Computed values

1. As4In5P [Imm2]: DFT (r2SCAN) E_form -0.39 eV per atom
2. Ca2TaZrO6 [R3]: MACE-MPA-0 (machine-learned potential) E_form -3.19 eV per atom
3. PrAlH6 [R-3m]: PET-OMat-S (machine-learned potential) E_form -0.32 eV per atom
4. CdHgSSe [Ima2]: DFT (PBEsol) E_form -0.38 eV per atom
5. Sr2CuMn3P4 [P-4m2]: hybrid DFT (HSE06) (remark: doubtful: it includes the strain energy of another functional's geometry) E_form -0.68 eV per atom
6. CoPdPt6Ge4 [Pm]: DFT (r2SCAN) (remark: doubtful: it includes the strain energy of another functional's geometry) E_form -0.30 eV per atom
7. PdZn4 [Immm]: PET-OMAD-S (machine-learned potential) E_form -0.27 eV per atom
8. PbO2 [Fm-3m]: MACE-MPA-0 (machine-learned potential) (remark: doubtful: it includes the strain energy of another functional's geometry) E_form -0.92 eV per atom; vs experiment: PbO2 (P42/mnm): formation enthalpy -274.47 kJ/mol, or -0.94823 eV/atom (298 K)
9. Al2S2Se [I4_1md]: DFT (PBEsol) E_form -0.98 eV per atom
10. As4BePb2Zn [I-42m]: PBEsol+D3 E_form 0.00 eV per atom
11. Al3InN6Y2 [P1]: WC (remark: doubtful: it includes the strain energy of another functional's geometry) E_form -1.17 eV per atom
12. AlB4N5 [I-4]: rVV10 (remark: doubtful: it includes the strain energy of another functional's geometry) E_form -1.12 eV per atom
13. CsKSb2Zn2 [P-3m1]: hybrid DFT (HSE06) E_form -0.48 eV per atom
14. Sb3Se4 [P6_3/m]: r2SCAN+SOC (remark: doubtful: it includes the strain energy of another functional's geometry) E_form -0.07 eV per atom
15. PS2ScSe2 [P1]: hybrid DFT (HSE06) E_form -0.88 eV per atom
16. CoPtSn8 [C222]: PET-OMat-S (machine-learned potential) E_form -0.17 eV per atom
17. Ca3PtPd8 [R-3m]: DFT (PBEsol) E_form -0.57 eV per atom
18. CoAu2PdIn [P3m1]: DFT (r2SCAN) (remark: doubtful: it includes the strain energy of another functional's geometry) E_form 0.10 eV per atom
19. InB4PSb4 [I-4]: DFT (PBEsol) E_form 0.33 eV per atom
20. Al3Ca2GaTe8 [C2]: DFT (LDA) (remark: doubtful: it includes the strain energy of another functional's geometry) E_form -0.65 eV per atom
21. Hg5Se4Te [P3m1]: SevenNet-l3i5 (machine-learned potential) E_form -0.19 eV per atom
22. CdZn2Se3 [P3m1]: DFT (r2SCAN) E_form -0.79 eV per atom
23. Zr2WNb2C5 [R-3m]: DFT (r2SCAN) E_form -0.70 eV per atom
24. FeGa2Hf2 [P4/mbm]: MS-PBEl E_form -0.43 eV per atom